Calculated properties

Crystal & Case & Theory & Remark & Shortest O–Zr bond [angstrom] & Longest O–Zr bond length [angstrom] & Substrate–adsorbate bond distance d(O–Zr) [angstrom] \\
\hline
hydroxylated monoclinic ZrO2(001), with 7.5 bridging OH per nm² & surface O atom (bonded to 2 Zr, and to Zr of the adsorbate; 0.6 Å below the adsorbate-free surface's top heavy atom; one of 2 alike) beside the adsorbed product of the step O-H* + ZrCp(NMe2)3 → O-Zr(C5H5)(NMe2)2* + HNMe2, coverage 0.93 per nm² & r2SCAN+rVV10 & the product may have lower forms & 2.05 & 2.17 & 2.17 \\